Calculated properties

InGaZnO4 in a low-density amorphous state at 4.75 g/cm³, O atom (neighbours Ga at 1.85 Å (which has 4 O), Ga at 1.91 Å (4 O), In at 2.32 Å (6 O); 3.11 Å from the defect) at an O vacancy with one H 4.1 Å away (charge 0; as H on metal; the missing O was bonded to 1 In and 2 Ga; the metals nearest to the vacant site are In at 1.7 Å, Ga at 2.3 Å, Zn at 2.3 Å, Zn at 3.8 Å and Ga at 3.8 Å) | HSE06 on r²SCAN geometries (remark: not checked against measurements; a learned potential made the glass; this form is never the stable one in HSE06) | ¹⁷O Fermi contact term: -68.8 MHz | oxygen-17 principal hyperfine parameter A of smallest magnitude: -58.1 MHz | oxygen-17 principal hyperfine parameter A of intermediate magnitude: -59.1 MHz | ¹⁷O hyperfine principal value (largest in magnitude): -89.3 MHz
a-InGaZnO (In:Ga:Zn = 2:1:1), O atom (neighbours Ga at 1.83 Å (which has 3 O), Zn at 1.99 Å (4 O), In at 2.18 Å (6 O); 3.35 Å from the defect) at an O vacancy with one H 3.2 Å away (charge 0; as H on metal; the missing O was bonded to 2 Ga and 1 Zn; the metals nearest to the vacant site are Ga at 1.8 Å, In at 1.9 Å, Zn at 1.9 Å, Ga at 3.2 Å and Ga at 3.3 Å) | r²SCAN (remark: not checked against measurements; a learned potential made the glass; this form is never the stable one in HSE06) | ¹⁷O Fermi contact term: -40.5 MHz | oxygen-17 principal hyperfine parameter A of smallest magnitude: -27.8 MHz | oxygen-17 principal hyperfine parameter A of intermediate magnitude: -28.2 MHz | ¹⁷O hyperfine principal value (largest in magnitude): -65.4 MHz